Computed values

## the reaction CH3CHCH2* → CH3CCH2* + H* on N-terminated ε-TaN(10-11)
harmonic transition-state theory on optB88-vdW//rev-vdW-DF2 results
remark: the same calculation in rev-vdW-DF2 missed its lab check on barriers
log10 of the forward rate coefficient in s⁻¹ at 200 °C: 6.2
log10 of the forward rate coefficient in s⁻¹ at 300 °C: 7.5
log10 of the forward rate coefficient in s⁻¹ at 400 °C: 8.4
log₁₀(k_−1/s⁻¹), reverse step, per site with θ = 1 for each reacting adsorbate, T = 300 °C: 1.8
log₁₀ of the surface reaction probability per collision from the gas phase at 300 °C: 0.0

## polar o-phase (Pca21) Hf₀.₅Zr₀.₅O₂ (101) film with 12 layers of metal ions and vacuum on both sides, spontaneous polarization along c, Hf/Zr/Hf/Zr plane sequence, 3 H₂O/37 Å² adsorbed on each face, 1 H⁺/37 Å² shifted from the + face to the − face
r2SCAN+rVV10 results
remark: not checked against measurements
surface stress f along the 5.04 Å cell axis (f > 0 for tension): 0.41 N/m
tension-positive surface stress at right angles to the cell's 5.04 Å side: 1.37 N/m
magnitude of the shear component of the surface stress along the 5.04 Å axis: 0.91 N/m

## amorphous InGaZnO4 of low density (5.24 g/cm³), Ga atom (bonded to 4 O; 3.85 Å from the defect) at an O vacancy (charge +2; the missing O was bonded to 2 Ga and 1 Zn; nearest metals Zn at 2.3 Å, Ga at 2.5 Å, Ga at 2.7 Å, In at 3.3 Å and Ga at 3.8 Å)
DFT-r2SCAN results
remark: such values missed their lab check; a learned potential made the glass; includes a lasting rearrangement of the glass; the sign means little, as η is near 1
C_Q(⁷¹Ga): -12.7 MHz
EFG tensor asymmetry: 0.99

## amorphous In-Ga-Zn oxide (In:Ga:Zn = 3:1:2), Zn atom (with a share of the trapped electrons; neighbours O at 1.98, 1.99 and 2.04 Å; nearest metal Ga at 2.42 Å; 2.37 Å from the defect) at interstitial H (charge -1; as a hydroxyl; nearest metals Zn at 2.4 Å, Zn at 2.4 Å, Zn at 2.5 Å, In at 2.8 Å and In at 2.9 Å)
HSE06 ΔSCF on r2SCAN geometries results
remark: not checked against measurements; a learned potential made the glass; metals trap two of the electrons, and in HSE06 such forms are almost never as stable as charge +1; without the cell's charged background, about 0.2 eV higher per unit of positive charge
zinc 2p core-level binding energy minus its mean value in the film without defects: -0.21 eV

## disordered RuO₂ adlayer on Ru(0001) with surface OH coverage of 3.8 per nm² (model of native RuOx on Ru), reaction Ru(tmm)(CO)3 → Ru(tmm)(CO)2* + CO (Ru(tmm)(CO)3 = tricarbonyl(trimethylenemethane)ruthenium) at a full inhibitor layer of aniline (bound by aniline + OH* → C6H6N* + H2O; 3.8 per nm²), 1.57 nm² surface unit cell, gas-phase pressure of 10 Pa
transition-state theory on rev-vdW-DF2//r2SCAN+rVV10 results
remark: not checked against measurements; from a constrained structure, not a true saddle; its electronic state is in doubt; one patch of a glass that a learned potential made; with estimated vibrations
base-10 logarithm of the unimolecular rate constant from the adsorbed state in s⁻¹ at 250 °C: -28.1

## non-crystalline In–Ga–Zn oxide with [In]:[Ga]:[Zn] = 5:1:3, O atom (bonded to 2 In, 1 Ga and 1 Zn at 1.90 to 2.23 Å), non-defective cell, melt-quench realization 4
DFT-r2SCAN results
remark: such values missed their lab check; a learned potential made the glass
¹⁷O quadrupole coupling C_Q (eQV_zz/h): 2.14 MHz
EFG tensor asymmetry: 0.69

## monoclinic ZrO₂ [P2₁/c], complex of an interstitial hydrogen atom and an oxygen-site vacancy, charge -2, spin 1/2, on the O site with 4 Zr at a mean 2.21 Å, about C1 symmetry, nucleus: Zr with 1 H at 2.07 Å and 6 O at 2.07 to 2.31 Å, 3.27 Å from the atom with the most spin
DD-PBE0 on HSE06 geometries results
remark: hardly checked against measurements for such a metal; the orbital term is left out, and may be large; the isotropic part lacks core polarization
⁹¹Zr dipolar hyperfine term T (A∥ = a_iso + 2T): 4.30 MHz

## gas-phase reaction Ga(iPrCp) → Ga + iPrCp
a collision-limit estimate on ωB97M-V//PBE0-D3(BJ) results
remark: not checked against measurements
common logarithm of an upper bound on the high-pressure-limit rate constant in s⁻¹ at 200 °C: -20.5
common logarithm of an upper bound on the high-pressure-limit rate constant in s⁻¹ at 300 °C: -13.9
common logarithm of an upper bound on the high-pressure-limit rate constant in s⁻¹ at 400 °C: -9.3

## a-In-Zn-O (cation ratio In:Zn = 1:5), O atom (bonded to 1 In and 3 Zn; 3.91 Å from the defect) at interstitial H (charge -1; as a hydroxyl; nearest metals Zn at 2.3 Å, Zn at 2.3 Å, In at 2.5 Å, Zn at 2.6 Å and Zn at 2.6 Å)
HSE06 on r2SCAN geometries results
remark: such values missed their lab check; a learned potential made the glass; it may ionize in a larger cell; metals trap two of the electrons, and in HSE06 such forms are almost never as stable as charge +1; includes a lasting rearrangement of the glass; the sign means little, as η is near 1
¹⁷O quadrupole coupling C_Q (eQV_zz/h): -1.50 MHz

## SiC [P6₃mc], substitutional Bi on the Si site at the (3,1) single Shockley stacking fault on the (0001) plane, polytype 4H, Zhdanov numbers along the outward normal of the Si face, net charge +1
HSE06 on r2SCAN geometries (VASP) results
remark: not checked against measurements; uncertain by about 0.005 eV from the potential step across the fault
segregation energy (on the site nearest the fault plane, negative if bound, from the bulk's hexagonal site, from the side of the polar fault on which the guest's energy is lower): 0.076 eV
segregation energy (on the lowest site near the fault, negative if bound, from the bulk's hexagonal site, from the side of the polar fault on which the guest's energy is lower): 0.077 eV

## reaction Ni(acac)2(g) + 2 SiH3CH3(g) → NiSi2(s) + 2 CH3C(O)CHCCH2(g) + 2 HCHO(g) + 5 H2(g), acac: acetylacetonate
r2SCAN+rVV10//rev-vdW-DF2 results
remark: this method missed its lab check, putting depositions too far uphill
electronic energy change of the reaction, ΔE: 7.09 eV
reaction free energy at 200 °C with each gas at 1 bar: 2.23 eV
reaction free energy at 300 °C with each gas at 1 bar: 1.39 eV
reaction free energy at 400 °C with each gas at 1 bar: 0.54 eV

## a-In-Ga-O (cation ratio In:Ga = 1:2), O atom (neighbours Ga at 1.88 Å (which has 5 O), Ga at 2.02 Å (6 O), In at 2.17 Å (6 O), In at 2.33 Å (6 O); 2.68 Å from the defect) at an O vacancy (charge +2; the missing O was bonded to 1 In and 2 Ga; nearest metals Ga at 2.1 Å, In at 2.1 Å, Ga at 2.2 Å, Ga at 2.6 Å and Ga at 3.4 Å)
DFT-r2SCAN results
remark: such values missed their lab check; a learned potential made the glass; includes a lasting rearrangement of the glass
¹⁷O quadrupole coupling C_Q (eQV_zz/h): 0.58 MHz
EFG tensor asymmetry: 0.03

## a single Ir adatom on Ti(0001) under 1.5% of biaxial compression
RPBE results
remark: not checked against measurements
E_d (hopping, easiest direction): 0.291 eV

## gaseous NiCp2
ωB97M-V//ωB97X-D3(BJ) results
ground-state multiplicity: 3

## Si₂ON₂ [Cmc2₁], substitutional arsenic on the nitrogen site
DD-RSH-CAM results
remark: a charge may not be stable; the carriers may be the host's own; the host's gap may be too wide
(4+/3+) defect level above the top of the valence band: 0.19 eV
(4+/3+) defect level below the bottom of the conduction band: 7.92 eV

## alpha-Al₂O₃ [R-3c], substitutional arsenic on the aluminum site, charge -3, spin 1/2, about C1 symmetry, nucleus: O with 4 Al at 1.82 to 2.02 Å, 2.82 Å from the atom with the most spin
DD-PBE0 on HSE06 geometries results
remark: this charge is never the stable one
isotropic part of the ¹⁷O hyperfine tensor: -29.9 MHz
anisotropic part b of the ¹⁷O hyperfine interaction (A∥ = a_iso + 2b): -5.08 MHz
¹⁷O quadrupole coupling constant: 3.00 MHz
spin density integrated over the atom's Voronoi cell: 0.037 electrons

## the reaction Ti(CH3)(Cp)* → Ti(Cp)* + CH3* on Si-terminated C54-TiSi2(111)
harmonic transition-state theory on optB88-vdW//rev-vdW-DF2 results
remark: the same calculation in rev-vdW-DF2 missed its lab check on barriers
log10 of the forward rate coefficient in s⁻¹ at 200 °C: 11.4
log10 of the forward rate coefficient in s⁻¹ at 300 °C: 11.7
log10 of the forward rate coefficient in s⁻¹ at 400 °C: 11.8
log₁₀(k_−1/s⁻¹), reverse step, per site with θ = 1 for each reacting adsorbate, T = 300 °C: 1.4

## AlN, substitutional carbon on the aluminum site, uncharged, unpaired electrons: 1, C shifted off its ideal site, 1E20 defects per cm³, mean over directions
HSE06 (partly with r2SCAN force constants) + T-matrix and Boltzmann transport results
remark: the same calculation in r2SCAN missed its lab check; leaves out scattering by the defect's spin or reorientation
reduction in lattice thermal conductivity at 300 K: 43 %
additional thermal resistivity at 300 K: 2.2 m K/kW

## Sc-O bond breaking by H₂O₂(aq), without O-O scission, in Sc₂O₃ modeled as a Sc(OH)₂(H₂O)-OSc(OH)₂(H₂O) cluster, +3 explicit H₂O, c(etchant) = 1 mol/L, metal first coordinates the entering group, alternative to the most favorable path found
r2SCAN-D4/SMD//B3LYP-D4 results
remark: this method missed its lab check; the metal has fewer neighbors than in many solids, so may react far more easily than its film; the metal may hold too few waters; ωB97M-V's barriers on metals are below measured ones; forms with a further bridge, which can be much lower, were left out
ΔG‡ at 25 °C (maximum rise in G from the reactants or any prior minimum): 60.0 kJ/mol

## Mo atom occupying an Ta site in amorphous Cu₅₀Ta₅₀, mean across local environments, one per site
PBEsol on r2SCAN geometries results
remark: not checked against measurements; a learned potential made the glass; some hops don't start from their lowest state; only 2 sites gave a value; sites were chosen for an easy hop of the host's atom
E_b(solute–V_Ta), neighbouring pair, positive for attraction: -0.37 eV
E_m (hop into adjacent Ta vacancy): 0.62 eV

## C54 TiSi2(001) / 15.4 O atoms per nm² / bcc Mo(110) junction, bottom layer first, surface-cell ratio 4:11, at most 2% strain, each crystal's close-packed direction rotated by 13° relative to that of the one below, lattice parameters ordered a < b < c
DFT-r2SCAN results
remark: this method missed its lab check; an idealized interface; the parted faces rebuild; a lower structure may exist
smallest work of separation among the possible fracture planes: 0.82 J/m2

## aqueous reaction HF + H10O7Si5 (SMILES O[Si]1(O)O[SiH2]O[SiH2]O[SiH2]O[SiH2]O1) → SiF(OH)2(OSiH2OSiH2OSiH2OSiH2OH), non-ionized species at 1 mol·L⁻¹ in pure water, solvent not modeled explicitly
r2SCAN-D4/SMD//B3LYP-D4 results
remark: checked against only a few measurements; the continuum hydrates HF too weakly
ΔG of reaction (25 °C): -14.4 kJ/mol

## Cu [Fm-3m], N trapped at a vacancy, N next to 5 Cu
RPBE on rescaled r2SCAN geometries results
remark: not checked against measurements
binding energy E_b between the vacancy and the N interstitial (zero-point vibrations omitted, positive if binding is favourable): 0.30 eV
E_b(N–vacancy) for interstitial N (positive = bound, incl. r²SCAN ZPE): 0.30 eV

## TiN/o-ZrO₂/TiN stack in short circuit ((001)-oriented Pca2_1 film, Ti-terminated (111) electrodes), 8 cation planes thick, rock-salt TiN strained to fit the film, abrupt single-domain model, polarization counted from cubic fluorite, at the interface that the polarization points away from
r2SCAN+rVV10 results
remark: not checked against measurements
distance between the film's outermost cation plane and the first electrode plane: 2.77 Å
buckling of the first electrode layer: 0.17 Å
σ_Bader (electrode half next to the interface): 5.90 e/nm²
mean Bader charge q_Bader of the film's outermost O: -1.41 e
greatest out-of-plane protrusion of the film's O atoms past its interfacial cation layer: 1.64 Å